DFT results

compound  symmetry  system  method  density of states within about 0.4 eV of the Fermi energy [states/eV per atom]
Ga$_{3}$Ba$_{2}$Si  Fmmm  neutral antisite Ga on the Si sublattice, supercell size: 24 atoms  DFT-PBEsol  0.561